Simulation summary

* ruthenium monosilicide in Pm-3m, freestanding nanowire (growth direction [100], diameter 0.81 nm), periodic Ru6Si6 cell of 12 atoms, current parallel to the wire at 300 K, weighted by atomic-sphere projections: r²SCAN (remark: magnetic here, unlike the bulk, perhaps spuriously; functionals differ widely on its moments; its moments gain little, and may vanish with more k-points) fraction of the ballistic conductance carried by undercoordinated atoms 89.0 %